Computed values

According to r2SCAN+rVV10, against HSE06's band edges, interstitial Cl in Ca4Bi2O (I4/mmm) has a depth of the donor charge transition level from the CBM of 1.07 eV, an acceptor energy level E_A measured from the top of the valence band of 0.36 eV and a depth of the defect's deepest level from the nearer band edge of 0.36 eV.
At the a hydrogen-like model (on r2SCAN+rVV10's band mass) level, interstitial Na in monoclinic Zn3TeSe2 (Cc, No. 9) (remark: a hydrogen-like estimate) shows a depth of the donor charge transition level from the CBM of 0.02 eV and a depth of the defect's deepest level from the nearer band edge of 0.02 eV.
At the a hydrogen-like model (on r2SCAN's band mass) level, interstitial Na in tetragonal CdZnSi2P4 (I-4, No. 82) (remark: a hydrogen-like estimate) shows a depth of the donor charge transition level from the CBM of 0.04 eV and a depth of the defect's deepest level from the nearer band edge of 0.04 eV.
At the r2SCAN, against HSE06's band edges level, interstitial H in moganite-type AlPO4 shows a depth of the donor charge transition level from the CBM of 2.91 eV, a depth of the defect's deepest level from the nearer band edge of 2.91 eV, an acceptor energy level E_A measured from the top of the valence band of 4.80 eV and a formation energy of H_i⁺ at the VBM relative to H2 gas of -2.04 eV.